orthorhombic LaY3Hf2Ta2N10 (100) surface (space group #38)
functional: DFT-r2SCAN
E_surf: 1.32 J m-2